Simulation summary

MgLiCuSnS4 in I-4, +2% biaxial strain parallel to (001); SevenNet-l3i5 (machine-learned potential); lowest optical phonon at the zone centre (negative if imaginary) 78.36 cm⁻¹
Cd2GeSe4 in I-42m, +0.8% biaxial strain in the (001) plane; r²SCAN; lowest optical phonon at the zone centre (negative if imaginary) 51.08 cm⁻¹; mean electronic relative permittivity 6.117; long-wavelength refractive index (mean over directions) 2.473
PbSn2ZnS4 (lead tin zinc sulfide) in Cm, +1.5% biaxial strain parallel to (100); r²SCAN; lowest optical phonon at the zone centre (negative if imaginary) 43.46 cm⁻¹; mean electronic relative permittivity 8.670; long-wavelength refractive index (mean over directions) 2.945
cubic CaSiO3 perovskite in Pm-3m, +4.5% biaxial strain in the (110) plane; B1WC; lowest optical phonon at the zone centre (negative if imaginary) 139.0 cm⁻¹
AuCNS in R3m; PET-MAD-S 1.6 (machine-learned potential); lowest optical phonon at the zone centre (negative if imaginary) -63.84 cm⁻¹
ordered ZrTe0.75Se0.25 in C2; HSE06; lowest optical phonon at the zone centre (negative if imaginary) 97.39 cm⁻¹
In4P3Bi in P-43m; MACE-MPA-0 (machine-learned potential); lowest optical phonon at the zone centre (negative if imaginary) 45.76 cm⁻¹
NiZnGa in Amm2; PBEsol; lowest optical phonon at the zone centre (negative if imaginary) 62.05 cm⁻¹
Sr-Zn compound Sr4Zn in I4/mmm; HSE06; lowest optical phonon at the zone centre (negative if imaginary) 42.00 cm⁻¹
Be-Ir-Al compound Be4IrAl in F-43m; r²SCAN; lowest optical phonon at the zone centre (negative if imaginary) 258.7 cm⁻¹; mean lattice thermal conductivity at 300 K 29.74 W/(m K); mean lattice thermal conductivity at 300 K with a single isotope of each element 29.87 W/(m K)
ordered Hg0.75Zn0.25Te in I-42m; PET-MAD-S 1.6 (machine-learned potential); lowest optical phonon at the zone centre (negative if imaginary) 26.86 cm⁻¹
CsIrTe2 (cesium iridium telluride) in R-3m; r²SCAN; lowest optical phonon at the zone centre (negative if imaginary) 50.05 cm⁻¹; mean electronic relative permittivity 10.87; long-wavelength refractive index (mean over directions) 3.296
Ag2HgGaF6 (silver mercury gallium fluoride) in C2/m; PBEsol; lowest optical phonon at the zone centre (negative if imaginary) 36.39 cm⁻¹
CaMgAsO4F in C2/c; PBEsol; lowest optical phonon at the zone centre (negative if imaginary) 44.00 cm⁻¹; mean electronic relative permittivity 3.019; long-wavelength refractive index (mean over directions) 1.738 [experiment: refractive index 1.66 (tilasite, single crystal, at 589 nm, single listed index)]
In3AsS3 in Cm; MACE-MPA-0+D3(BJ) (machine-learned potential); lowest optical phonon at the zone centre (negative if imaginary) 35.20 cm⁻¹
BaMgPd2Zn2 in P-3m1, -0.5% biaxial strain in the (11-20) plane; PBEsol; lowest optical phonon at the zone centre (negative if imaginary) 61.49 cm⁻¹
Mo6RhAg in Pm-3; PBEsol; lowest optical phonon at the zone centre (negative if imaginary) 105.4 cm⁻¹
Ba-Ca-Cd compound BaCa4Cd in P4/mmm, +1.5% biaxial strain parallel to (001); PET-OMAD-S (machine-learned potential); lowest optical phonon at the zone centre (negative if imaginary) 37.66 cm⁻¹
Cd2AlBiO6 in R3; HSE06; lowest optical phonon at the zone centre (negative if imaginary) 85.34 cm⁻¹
NbRu3 in P63/mmc; PBEsol; lowest optical phonon at the zone centre (negative if imaginary) -47.07 cm⁻¹
Zr2SSeTe2 in P3m1; HSE06+D3(BJ); lowest optical phonon at the zone centre (negative if imaginary) 32.93 cm⁻¹
BaAu2Si2 (barium gold silicide) in I4/mmm; vdW-DF2; lowest optical phonon at the zone centre (negative if imaginary) 41.76 cm⁻¹
Cu2In in Cmcm, +0.5% biaxial strain in the (001) plane; PBEsol; lowest optical phonon at the zone centre (negative if imaginary) 80.11 cm⁻¹
ZnN2F2 in C2/m; HSE06+D3(BJ); lowest optical phonon at the zone centre (negative if imaginary) 47.70 cm⁻¹